Relaxed structures from a DFT study of O on Sb's site at the Sb core of the 30° Shockley partial in AlSb (F-43m)

They can include metastable forms and reference structures, such as a clean host or a free molecule. Learned potentials proposed many of the starting structures, and made any amorphous part.

The host after the guest has left (288 Al and 288 Sb atoms), relaxed in r2SCAN:
576
Lattice="23.3494 -21.4254 1.0394 22.1577 21.4254 -0.9375 0 0 17.4789" pbc="T T T"
Sb 13.628 10.282 -0.397
Al 31.295 11.136 -0.337
Al 16.169 11.15 -0.262
Sb 18.718 6.676 -0.215
Sb 26.309 6.662 -0.18
Al 28.825 7.548 -0.239
Al 21.251 7.554 -0.178
Sb 21.226 10.23 -0.189
Sb 28.791 10.22 -0.243
Al 23.752 11.112 -0.183
Sb 16.193 13.829 -0.232
Al 18.732 14.707 -0.153
Al 26.272 14.672 -0.173
Al 26.38 3.99 -0.122
Sb 23.753 13.789 -0.139
Sb 26.296 17.348 -0.074
Sb 18.802 17.383 -0.057
Al 21.341 18.286 -0.027
Al 8.912 0.434 0.054
Al 14.052 -3.12 0.218
Al 29.266 -3.118 0.25
Sb 31.915 -7.555 0.423
Al 11.628 -6.742 0.447
Sb 11.583 -4.075 0.41
Sb 34.468 -3.903 0.417
Al 34.447 -6.606 0.525
Sb 9.124 -7.633 0.634
Al 6.637 -3.163 0.804
Al 37.032 -3.061 0.913
Sb 6.695 -0.493 1.127
Al 4.279 0.511 1.094
Sb 44.922 -0.459 1.182
Al 42.418 0.45 1.24
Sb 37.207 -0.403 1.371
Sb 4.646 3.162 1.369
Al 7.214 4.051 1.509
Sb 7.253 6.722 1.548
Al 37.585 4.081 1.615
Sb 37.624 6.743 1.647
Al 9.807 7.574 1.718
Sb 35.08 3.252 1.807
Al 32.59 7.613 1.798
Sb 32.569 10.274 1.819
Al 12.352 11.19 1.765
Sb 12.452 3.123 1.859
Sb 14.92 6.706 1.874
Sb 30.096 6.673 1.936
Sb 17.435 10.257 1.937
Al 14.975 4.031 1.963
Al 30.159 3.997 2.002
Sb 22.52 6.663 2.014
Al 25.043 7.547 2.005
Al 17.455 7.58 1.961
Sb 25.011 10.221 1.997
Al 19.968 11.133 1.995
Al 27.53 11.105 1.951
Sb 19.981 13.81 2.036
Sb 27.519 13.776 1.994
Sb 32.745 -0.45 2.117
Sb 20.056 3.111 2.055
Sb 27.651 3.103 2.065
Al 22.585 3.989 2.073
Al 22.508 14.698 2.056
Al 25.079 18.287 2.133
Sb 25.291 -0.463 2.205
Sb 17.617 -0.442 2.185
Al 20.157 0.439 2.186
Al 27.804 0.431 2.174
Al 12.702 0.479 2.221
Sb 22.559 17.376 2.155
Sb 10.259 -0.473 2.258
Sb 20.416 -18.295 2.401
Al 22.937 -17.39 2.374
Sb 23.004 -14.714 2.449
Sb 20.465 -7.573 2.444
Al 22.986 -6.689 2.438
Sb 15.316 -4.003 2.416
Sb 22.917 -4.016 2.355
Al 17.825 -3.111 2.352
Al 25.441 -3.133 2.37
Al 17.977 -13.802 2.502
Al 25.533 -13.826 2.468
Sb 17.977 -11.131 2.517
Sb 25.553 -11.148 2.487
Al 28.087 -10.265 2.539
Al 20.494 -10.246 2.476
Sb 28.075 -7.586 2.5
Al 15.394 -6.681 2.502
Sb 30.564 -4.008 2.477
Al 33.092 -3.073 2.533
Al 12.921 -10.252 2.638
Sb 12.885 -7.576 2.638
Al 30.606 -6.684 2.582
Al 10.317 -3.135 2.575
Al 35.064 0.714 2.621
Sb 33.174 -11.158 2.701
Sb 35.722 -7.54 2.744
Al 7.872 -6.765 2.842
Sb 7.872 -4.104 2.926
Al 38.272 -6.69 2.984
Sb 38.332 -4.013 3.075
Al 40.896 -3.137 3.177
Sb 3.084 -0.453 3.275
Al 0.594 0.462 3.326
Al 8.026 0.461 3.321
Sb 41.167 -0.468 3.409
Al 38.667 0.403 3.507
Sb 8.463 3.106 3.693
Sb 38.812 3.105 3.749
Al 36.368 7.622 3.845
Sb 11.072 6.63 3.933
Al 11.057 3.924 3.972
Al 33.875 4.172 4.001
Sb 33.835 6.81 3.986
Al 13.608 7.566 4.034
Sb 13.614 10.261 3.976
Al 31.311 11.124 4.026
Al 28.832 7.557 4.125
Sb 28.798 10.228 4.123
Al 16.154 11.144 4.111
Sb 16.176 13.827 4.144
Sb 16.261 3.121 4.174
Sb 31.429 3.104 4.173
Al 18.792 4.006 4.23
Al 26.38 3.989 4.243
Sb 18.727 6.68 4.158
Sb 26.316 6.663 4.185
Al 21.257 7.559 4.194
Sb 21.231 10.235 4.18
Al 23.756 11.119 4.186
Sb 23.761 13.795 4.227
Al 18.716 14.703 4.225
Al 26.28 14.685 4.194
Al 31.52 0.409 4.326
Sb 23.866 3.102 4.265
Sb 18.774 17.38 4.329
Sb 26.319 17.365 4.287
Sb 21.489 -0.454 4.363
Sb 29.017 -0.462 4.404
Al 24.006 0.43 4.369
Al 16.397 0.451 4.397
Al 21.308 18.284 4.354
Sb 19.12 -4.011 4.532
Al 21.636 -3.124 4.522
Sb 13.879 -0.459 4.475
Sb 24.174 -18.285 4.56
Al 19.156 -17.396 4.601
Al 26.709 -17.375 4.588
Al 21.739 -13.821 4.64
Sb 24.257 -7.581 4.634
Al 19.195 -6.685 4.623
Sb 26.725 -4.025 4.579
Al 14.073 -3.129 4.618
Al 29.252 -3.123 4.626
Sb 19.221 -14.716 4.671
Sb 26.789 -14.7 4.666
Sb 21.753 -11.143 4.66
Al 24.279 -10.257 4.667
Al 16.716 -10.246 4.707
Sb 16.681 -7.574 4.671
Al 26.787 -6.699 4.669
Al 29.325 -13.804 4.753
Sb 14.207 -11.143 4.789
Sb 29.363 -11.125 4.75
Sb 31.919 -7.543 4.795
Al 11.616 -6.675 4.829
Sb 11.56 -3.977 4.8
Sb 34.489 -3.896 4.783
Al 31.904 -10.236 4.859
Al 34.455 -6.6 4.893
Sb 9.135 -7.635 4.999
Al 6.679 -3.176 5.156
Al 35.126 0.714 5.238
Al 37.075 -3.089 5.264
Sb 6.833 -0.502 5.447
Al 4.361 0.47 5.468
Sb 44.827 -0.459 5.591
Sb 37.449 -0.465 5.725
Al 42.332 0.454 5.655
Sb 4.625 3.14 5.729
Al 7.175 4.039 5.841
Sb 7.244 6.714 5.907
Al 37.614 4.084 5.952
Sb 37.633 6.747 6.009
Sb 35.124 3.233 6.131
Al 9.797 7.567 6.08
Al 12.347 11.189 6.134
Sb 12.399 3.058 6.218
Sb 14.901 6.673 6.241
Al 32.585 7.61 6.198
Sb 32.573 10.264 6.196
Al 14.945 3.989 6.323
Al 30.146 3.999 6.338
Sb 30.089 6.673 6.303
Al 17.441 7.563 6.327
Sb 17.428 10.242 6.303
Al 27.531 11.097 6.32
Sb 20.084 3.115 6.426
Sb 27.64 3.101 6.434
Al 22.604 3.996 6.444
Sb 22.53 6.668 6.382
Al 25.051 7.548 6.371
Sb 25.012 10.22 6.364
Al 19.963 11.124 6.362
Sb 19.981 13.801 6.402
Sb 27.515 13.766 6.361
Al 22.508 14.692 6.421
Sb 17.761 -0.454 6.541
Sb 32.961 -0.389 6.47
Al 20.257 0.445 6.546
Sb 22.562 17.369 6.515
Al 25.08 18.281 6.491
Sb 25.251 -0.468 6.587
Al 27.756 0.428 6.57
Sb 22.909 -4.018 6.725
Al 17.87 -3.126 6.717
Al 25.433 -3.137 6.742
Al 12.661 0.425 6.716
Sb 20.391 -18.291 6.779
Al 22.913 -17.383 6.751
Sb 22.991 -14.707 6.825
Al 25.518 -13.81 6.847
Al 20.495 -10.247 6.849
Sb 20.46 -7.573 6.815
Al 22.982 -6.692 6.811
Sb 15.371 -4.04 6.776
Sb 30.587 -3.982 6.842
Al 17.985 -13.8 6.869
Sb 17.978 -11.129 6.887
Sb 25.549 -11.134 6.862
Al 28.082 -10.243 6.923
Sb 28.08 -7.565 6.876
Al 15.423 -6.712 6.866
Al 33.122 -3.037 6.89
Al 12.936 -10.294 6.982
Sb 12.922 -7.633 6.95
Al 30.616 -6.663 6.952
Sb 33.17 -11.163 7.067
Sb 35.715 -7.541 7.117
Al 10.372 -3.293 7.119
Al 7.87 -6.793 7.206
Sb 7.87 -4.135 7.3
Al 38.264 -6.687 7.366
Sb 38.314 -4.006 7.475
Al 40.875 -3.125 7.566
Sb 3.079 -0.46 7.616
Al 8.005 0.492 7.627
Sb 10.374 -0.677 7.733
Al 0.601 0.464 7.668
Sb 41.086 -0.45 7.849
Al 38.573 0.481 7.977
Sb 8.467 3.118 8.023
Sb 38.795 3.158 8.139
Al 36.367 7.607 8.214
Al 11.064 3.937 8.331
Al 33.871 4.047 8.347
Sb 11.071 6.637 8.295
Sb 33.858 6.717 8.348
Sb 13.615 10.261 8.341
Al 13.609 7.567 8.398
Al 31.302 11.103 8.391
Sb 16.279 3.119 8.529
Sb 31.391 3.129 8.531
Sb 18.732 6.686 8.523
Al 28.826 7.54 8.498
Sb 21.231 10.236 8.549
Sb 28.791 10.211 8.492
Al 16.158 11.139 8.478
Sb 16.187 13.821 8.509
Al 31.598 0.467 8.612
Sb 23.869 3.1 8.642
Al 18.802 4.014 8.59
Al 26.383 3.988 8.617
Sb 26.31 6.66 8.558
Al 21.262 7.562 8.56
Al 23.756 11.116 8.554
Sb 23.757 13.792 8.597
Al 18.728 14.703 8.59
Al 26.276 14.673 8.56
Sb 26.305 17.35 8.647
Sb 29.085 -0.452 8.738
Al 16.576 0.46 8.732
Sb 18.799 17.38 8.689
Al 21.338 18.286 8.722
Sb 14.127 -0.495 8.771
Sb 21.488 -0.456 8.769
Al 23.998 0.428 8.764
Sb 24.172 -18.285 8.924
Sb 19.126 -4.016 8.918
Al 21.639 -3.127 8.9
Al 19.157 -17.389 8.988
Al 26.705 -17.379 8.951
Sb 19.219 -14.71 9.05
Sb 26.787 -14.705 9.031
Al 21.74 -13.82 9.022
Sb 21.754 -11.142 9.036
Al 24.28 -10.255 9.047
Sb 24.259 -7.578 9.008
Al 19.193 -6.69 9
Al 26.79 -6.695 9.047
Sb 26.731 -4.018 8.95
Al 14.144 -3.176 8.977
Al 29.261 -3.117 8.989
Al 29.326 -13.82 9.123
Sb 29.361 -11.138 9.121
Al 16.709 -10.258 9.082
Sb 16.68 -7.586 9.055
Sb 14.195 -11.15 9.166
Al 31.9 -10.241 9.226
Sb 31.912 -7.548 9.164
Al 11.692 -6.887 9.191
Sb 11.72 -4.258 9.163
Sb 34.467 -3.9 9.158
Sb 9.151 -7.675 9.348
Al 34.446 -6.603 9.266
Al 6.652 -3.179 9.496
Al 37.031 -3.059 9.655
Sb 6.702 -0.488 9.694
Al 4.272 0.483 9.837
Sb 44.939 -0.463 9.98
Al 42.429 0.449 10.015
Sb 37.206 -0.4 10.114
Sb 4.626 3.14 10.091
Al 7.192 4.008 10.207
Sb 7.25 6.688 10.276
Al 37.584 4.084 10.359
Sb 37.62 6.747 10.393
Al 9.796 7.566 10.445
Sb 35.078 3.255 10.55
Al 32.588 7.603 10.539
Al 12.348 11.184 10.501
Sb 10.483 -0.708 10.644
Sb 12.446 3.084 10.555
Sb 14.916 6.692 10.602
Sb 32.57 10.261 10.56
Al 14.973 4.014 10.677
Al 30.157 3.993 10.742
Sb 30.094 6.667 10.675
Al 25.047 7.546 10.744
Al 17.453 7.575 10.694
Sb 25.012 10.218 10.734
Sb 17.434 10.253 10.675
Al 19.969 11.133 10.732
Al 27.53 11.094 10.687
Sb 27.523 13.763 10.722
Sb 20.073 3.114 10.797
Sb 27.649 3.101 10.807
Al 22.596 3.994 10.814
Sb 22.526 6.667 10.753
Sb 19.986 13.811 10.775
Al 22.516 14.699 10.794
Sb 32.74 -0.45 10.856
Al 12.848 0.449 10.88
Al 27.801 0.429 10.917
Sb 22.579 17.378 10.894
Al 25.109 18.277 10.865
Sb 17.738 -0.452 10.974
Sb 25.288 -0.462 10.953
Al 20.239 0.445 10.953
Al 22.938 -17.393 11.132
Sb 22.917 -4.015 11.1
Al 17.873 -3.126 11.104
Al 25.441 -3.132 11.114
Sb 20.416 -18.294 11.152
Sb 23.003 -14.716 11.202
Al 17.974 -13.802 11.247
Al 25.534 -13.832 11.23
Sb 25.552 -11.153 11.239
Al 20.491 -10.246 11.221
Sb 20.463 -7.573 11.19
Al 22.984 -6.688 11.183
Sb 15.376 -4.041 11.18
Sb 30.559 -4.008 11.218
Sb 17.974 -11.131 11.263
Al 28.088 -10.275 11.305
Sb 28.073 -7.593 11.252
Al 15.422 -6.716 11.251
Al 30.602 -6.685 11.325
Al 10.42 -3.325 11.28
Al 33.088 -3.073 11.272
Sb 33.169 -11.165 11.433
Al 12.941 -10.316 11.384
Sb 12.933 -7.661 11.393
Al 35.058 0.716 11.359
Sb 35.719 -7.545 11.482
Al 7.889 -6.826 11.544
Sb 7.921 -4.176 11.581
Al 38.27 -6.694 11.724
Al 8.258 0.434 11.655
Sb 38.33 -4.015 11.816
Al 40.894 -3.14 11.922
Sb 3.225 -0.477 12.089
Al 0.686 0.446 12.112
Sb 41.159 -0.471 12.163
Al 38.661 0.406 12.255
Sb 8.533 3.041 12.354
Sb 38.811 3.107 12.494
Al 36.366 7.618 12.599
Al 11.089 3.943 12.672
Al 33.871 4.174 12.745
Sb 11.081 6.641 12.65
Sb 33.831 6.813 12.733
Sb 13.618 10.262 12.71
Al 13.617 7.569 12.762
Al 16.158 11.145 12.849
Al 31.307 11.117 12.767
Sb 16.253 3.123 12.902
Sb 31.427 3.104 12.915
Sb 18.726 6.68 12.894
Sb 26.315 6.661 12.927
Al 21.257 7.559 12.931
Al 28.831 7.552 12.865
Sb 21.232 10.235 12.918
Sb 28.794 10.222 12.862
Al 23.759 11.116 12.923
Sb 16.18 13.828 12.882
Al 26.293 14.674 12.928
Sb 23.866 3.102 13.01
Al 18.788 4.006 12.962
Al 26.38 3.988 12.985
Sb 23.769 13.794 12.964
Al 18.722 14.703 12.964
Sb 26.351 17.357 13.013
Sb 21.505 -0.453 13.147
Sb 29.014 -0.462 13.146
Al 24.017 0.432 13.13
Al 31.516 0.409 13.066
Al 16.43 0.458 13.121
Sb 18.785 17.379 13.068
Al 21.324 18.279 13.093
Sb 13.921 -0.477 13.152
Sb 24.208 -18.297 13.309
Al 19.155 -17.396 13.349
Al 26.752 -17.41 13.343
Sb 19.133 -4.014 13.298
Sb 26.724 -4.025 13.323
Al 14.088 -3.153 13.344
Al 21.645 -3.124 13.275
Sb 19.218 -14.716 13.416
Sb 26.809 -14.731 13.419
Al 21.736 -13.821 13.387
Sb 21.75 -11.144 13.406
Al 24.276 -10.257 13.413
Sb 16.686 -7.579 13.436
Sb 24.255 -7.581 13.379
Al 19.198 -6.687 13.376
Al 26.785 -6.699 13.415
Al 29.25 -3.123 13.368
Al 29.361 -13.878 13.523
Sb 29.376 -11.18 13.503
Al 16.714 -10.249 13.458
Sb 31.916 -7.555 13.533
Sb 11.605 -4.084 13.528
Sb 34.484 -3.902 13.521
Sb 14.207 -11.15 13.561
Al 31.904 -10.25 13.599
Al 11.639 -6.756 13.557
Al 34.451 -6.607 13.631
Sb 9.13 -7.644 13.737
Al 6.748 -3.275 13.803
Sb 7.265 -0.638 13.88
Al 37.069 -3.094 14.003
Al 35.116 0.716 13.975
Sb 44.853 -0.465 14.332
Al 4.638 0.425 14.275
Al 42.348 0.454 14.394
Sb 37.433 -0.469 14.462
Sb 4.72 3.099 14.48
Al 7.308 3.856 14.627
Al 37.609 4.084 14.697
Sb 7.305 6.581 14.669
Sb 37.631 6.746 14.761
Al 9.818 7.553 14.819
Sb 12.375 3.104 14.94
Sb 35.12 3.232 14.873
Al 32.581 7.622 14.944
Sb 32.565 10.28 14.948
Al 12.35 11.184 14.871
Sb 14.9 6.678 14.975
Sb 30.088 6.677 15.046
Sb 17.431 10.243 15.042
Al 14.936 3.993 15.053
Al 30.147 4.002 15.08
Sb 22.522 6.663 15.122
Al 25.044 7.541 15.111
Al 17.441 7.563 15.063
Sb 25.004 10.212 15.105
Al 19.966 11.124 15.101
Al 27.523 11.083 15.06
Sb 27.5 13.748 15.104
Sb 19.988 13.802 15.14
Sb 32.957 -0.392 15.21
Al 12.459 0.441 15.18
Sb 20.066 3.113 15.166
Sb 27.641 3.103 15.176
Al 22.592 3.991 15.184
Al 22.518 14.692 15.159
Al 25.115 18.27 15.228
Sb 9.879 -0.648 15.347
Sb 25.258 -0.465 15.342
Sb 17.697 -0.449 15.314
Al 20.213 0.444 15.307
Al 27.761 0.431 15.317
Sb 22.585 17.37 15.25
Sb 20.404 -18.292 15.519
Al 22.933 -17.393 15.493
Sb 15.346 -4.021 15.538
Sb 22.913 -4.017 15.476
Al 17.85 -3.12 15.465
Al 25.436 -3.134 15.487
Sb 22.999 -14.716 15.563
Al 17.98 -13.799 15.613
Al 25.528 -13.822 15.586
Sb 17.976 -11.128 15.636
Sb 25.554 -11.143 15.6
Al 20.493 -10.245 15.593
Sb 20.461 -7.572 15.566
Sb 28.084 -7.578 15.612
Al 15.407 -6.696 15.617
Al 22.982 -6.69 15.555
Sb 30.587 -3.987 15.582
Al 33.121 -3.04 15.629
Al 12.927 -10.273 15.746
Al 28.09 -10.259 15.658
Sb 12.903 -7.606 15.735
Al 30.617 -6.67 15.69
Al 10.277 -3.269 15.717
Sb 33.173 -11.176 15.803
Sb 35.715 -7.545 15.854
Al 7.848 -6.809 15.948
Sb 7.813 -4.158 16.049
Al 38.264 -6.689 16.103
Sb 38.313 -4.008 16.21
Al 40.875 -3.128 16.299
Sb 3.177 -0.473 16.327
Al 0.667 0.461 16.378
Sb 41.072 -0.452 16.57
Al 38.563 0.479 16.707
Sb 8.602 3.06 16.933
Sb 38.796 3.153 16.875
Sb 11.107 6.686 17.043
Al 36.363 7.619 16.962
Al 11.118 4.005 17.114
Al 33.87 4.05 17.087
Sb 33.857 6.722 17.089
Al 13.636 7.595 17.141
Sb 16.235 3.119 17.271
Sb 31.392 3.131 17.272
Al 18.774 3.999 17.329
Sb 13.791 -0.454 17.436
Al 16.341 0.445 17.432
Al 31.603 0.469 17.354
Sb 23.863 3.101 17.381
Sb 21.465 -0.454 17.514
Sb 29.093 -0.452 17.48
Al 23.982 0.43 17.507
Al 21.627 -3.125 17.642
Sb 24.207 -18.29 17.658
Al 19.157 -17.391 17.721
Al 26.75 -17.398 17.688
Sb 24.264 -7.579 17.744
Al 19.184 -6.683 17.743
Sb 19.109 -4.008 17.664
Sb 26.737 -4.018 17.688
Sb 19.22 -14.713 17.785
Sb 26.807 -14.719 17.76
Al 29.354 -13.853 17.842
Al 21.739 -13.821 17.753
Sb 29.373 -11.162 17.847
Sb 21.757 -11.144 17.772
Al 24.282 -10.255 17.778
Al 16.704 -10.247 17.825
Sb 16.668 -7.573 17.801
Al 26.793 -6.694 17.778
Sb 14.189 -11.134 17.922
Al 31.906 -10.25 17.963
